DFT results

Task: estimate the r2SCAN+rVV10 result for Ge-doped t-Hf0.5Zr0.5O2 (P42/nmc) with 6.25% cation substitution and 1.56% of O sites vacant, the vacancies left uncompensated (fully relaxed, single Hf15Zr15Ge2O63 SQS) (remark: the tetragonal cell is distorted, and is tetragonal only on average).
Answer: ECN(Ge) 3.5, average bond distance of Ge to its bonded neighbors 1.862 Å, ECN(Hf) 6.4, average bond distance of Hf to its bonded neighbors 2.124 Å, ECN(Zr) 6.5 and average bond distance of Zr to its bonded neighbors 2.141 Å